Computed values

crystal & symmetry & system & functional & energy relative to the unstrained cell [meV/atom] & mean in-plane stress, positive in tension [GPa] \\
\hline
Hf3ZrO8 & P-4m2 & -3% biaxial strain in the (001) plane & PBE & 38.07 & -18.39 \\